With PBEsol + SOC, we obtain for Ta1 W1 (space group Cmmm, no. 65) a SC transition temperature (mu star = 0.10) of 0.50 K and a SC transition temperature (mu star = 0.16) of 0.00 K. With r²SCAN, we obtain for ScRh3B (space group Pm-3m) a SC transition temperature (mu star = 0.10) of 0.17 K and a SC transition temperature (mu star = 0.16) of 0.00 K. With r²SCAN, we obtain for Sr5Al9 (space group R-3m) a SC transition temperature (mu star = 0.10) of 0.28 K and a SC transition temperature (mu star = 0.16) of 0.00 K. Calculations on ditantalum silicide (Ta2Si) (space group I4/mcm, no. 140) with r²SCAN yield a SC transition temperature (mu star = 0.10) of 0.65 K and a SC transition temperature (mu star = 0.16) of 0.00 K. Calculations on skutterudite SrPt4Ge12 with PBEsol + SOC yield a SC transition temperature (mu star = 0.10) of 6.2 K and a SC transition temperature (mu star = 0.16) of 3.6 K. Calculations on γ-Rh2Zn11 with r²SCAN yield a SC transition temperature (mu star = 0.10) of 0.59 K and a SC transition temperature (mu star = 0.16) of 0.00 K. With r²SCAN, we obtain for Ti2GeN (space group P63/mmc) a SC transition temperature (mu star = 0.10) of 2.4 K and a SC transition temperature (mu star = 0.16) of 0.58 K. With r²SCAN, we obtain for In1 Pd1 Pt2 (space group P4/mmm, no. 123) a SC transition temperature (mu star = 0.10) of 0.36 K and a SC transition temperature (mu star = 0.16) of 0.00 K. Calculations on CaSn3 (space group Pm-3m) with PBEsol + SOC yield a SC transition temperature (mu star = 0.10) of 0.59 K and a SC transition temperature (mu star = 0.16) of 0.10 K. Calculations on Hf1 Pt1 Ru1 Zn1 (space group F-43m, no. 216) with r²SCAN yield a SC transition temperature (mu star = 0.10) of 0.00 K and a SC transition temperature (mu star = 0.16) of 0.00 K. Calculations on LuMg2 Laves phase with r²SCAN yield a SC transition temperature (mu star = 0.10) of 0.12 K and a SC transition temperature (mu star = 0.16) of 0.00 K. With r²SCAN, we obtain for Ge1 Y1 Zn1 (space group P63/mmc, no. 194) a SC transition temperature (mu star = 0.10) of 0.00 K and a SC transition temperature (mu star = 0.16) of 0.00 K.